First-principles data

1. Ti₄Mn₃Rh in Pmmm, #47, Cu replacing Mn (site 1 of 2), 1 in 12: r2SCAN+rVV10 (remark: doubtful) substitutional energy 0.58 eV
2. Ni₄AlGe in Pmc2₁, #26, In replacing Al, 1 in 4: OFR2 (remark: doubtful: it includes the strain energy of another functional's geometry) substitutional energy 1.57 eV
3. Ni3Ti-type TiPt₃, Ge replacing Ti (site 2 of 2), 1 in 12: PET-OMat-S (machine-learned potential) substitutional energy 2.26 eV
4. L12 TiRh₃, Bi replacing Ti, 1 in 8: r2SCAN+SOC (remark: doubtful) substitutional energy 3.09 eV
5. V2Se3 in Cm, Mn substituting for V (site 2 of 3), 1 in 12: r²SCAN (remark: doubtful: the cells may be in different spin or electronic states, so their differences needn't come from the stated change) substitutional energy -4.59 eV
6. GeSi₇ in R3̄m, #166, Sb replacing Si (next to 6 Si), 1 in 28: PBEsol substitutional energy 0.32 eV
7. Y4CuSeS2 in P2/m, Cl substituting for Se, 1 in 4: r²SCAN substitutional energy 0.78 eV
8. Ag₃BiTe₄ in C2/m, #12, Sb replacing Te (next to 4 Ag and 2 Bi), 1 in 12: LDA (remark: doubtful: it includes the strain energy of another functional's geometry) substitutional energy 0.38 eV
9. Si₆Ge₅Sn in P4̄m2, #115, Sb replacing Ge (site 3 of 3), 1 in 20: OFR2 (remark: doubtful: it includes the strain energy of another functional's geometry) substitutional energy 0.93 eV
10. Ga₇P₄As₃ in Cm, #8, Mg replacing Ga (site 7 of 7), 1 in 14: r²SCAN substitutional energy 0.62 eV
11. CV₂ in P3̄m1, #164, F replacing C, 1 in 9: PET-MAD-S 1.6 (machine-learned potential) substitutional energy -0.76 eV
12. Mg7Y3Ru in P63/mmc, Ta substituting for Y, 1 in 12: PBEsol substitutional energy 1.94 eV
13. ScSb₃S₆ in P2₁/m, #11, P replacing S (site 4 of 6), 1 in 24: r2SCAN-L (remark: doubtful: it includes the strain energy of another functional's geometry) substitutional energy 2.07 eV
14. monoclinic Ag₂CO₃, Si replacing C, 1 in 6: PBEsol substitutional energy -3.01 eV
15. In₆GaAs₆Sb in Cm, #8, Si replacing As (site 2 of 6), 1 in 18: PET-MAD-S 1.6 (machine-learned potential) substitutional energy 1.43 eV
16. Mg₃Nb₆O₁₁ in P3̄m1, #164, Si replacing O (next to 1 Mg and 3 Nb), 1 in 22: optB86b-vdW (remark: doubtful: it includes the strain energy of another functional's geometry) substitutional energy 7.57 eV
17. zinc blende GaN, Cd replacing Ga, 1 in 16: PET-OMat-S (machine-learned potential) substitutional energy 3.18 eV
18. TiPdZn₂ in F4̄3m, #216, Ag replacing Pd, 1 in 8: LDA (remark: doubtful: it includes the strain energy of another functional's geometry) substitutional energy 1.24 eV
19. Hf₂ZrNi in P4/mmm, #123, Pd replacing Ni, 1 in 8: PET-OMat-S (machine-learned potential) substitutional energy -0.46 eV
20. In₃Ga₃B₂As₈ in Pm, #6, Zn replacing In (site 1 of 3), 1 in 6: SCAN+rVV10 (remark: doubtful: it includes the strain energy of another functional's geometry) substitutional energy 0.07 eV
21. rhombohedral LaCuO₃, Gd replacing La, 1 in 8: PET-OMat-S (machine-learned potential) substitutional energy 0.48 eV
22. Zr₈C₅N₃ in R3̄m, #166, Cl replacing N, 1 in 6: HSE06 (remark: doubtful: it includes the strain energy of another functional's geometry) substitutional energy 3.28 eV
23. LiCu₂Si in Fm3̄m, #225, Ag replacing Cu, 1 in 16: r²SCAN substitutional energy 0.62 eV
24. gamma-Nb₄N₃ in I4/mmm, #139, Re replacing Nb (5-fold site), 1 in 20: optB88-vdW (remark: doubtful: it includes the strain energy of another functional's geometry) substitutional energy 2.71 eV